Ca-doped AlN in the planar-constrained layered hexagonal phase (6.25% cation substitution, compensating vacancies at 2.08% of N sites), relaxed lattice parameters and positions (zero stress), one Al45Ca3N47 SQS, no configurational averaging
functional: LDA
remark: not checked against measurements
unit-cell parameter a: 3.319 Å
c-axis lattice constant: 4.151 Å

baddeleyite-type HfO2, Ti-Li pair (Ti_Hf–Li_i), charge -1, spin 1, about C1 symmetry, nucleus: Ti with 7 O at 2.09 to 2.38 Å and 1 Li at 2.31 Å, part of the defect and with the most spin
functional: r²SCAN on HSE06 geometries
remark: transition-metal guests' couplings missed their lab check; much of the isotropic part may be the PAW potential's error; the orbital term is left out, and may be large; in a test radical the isotropic part was over 25% off the all-electron value
isotropic part of the ⁴⁷Ti hyperfine tensor: 19.4 MHz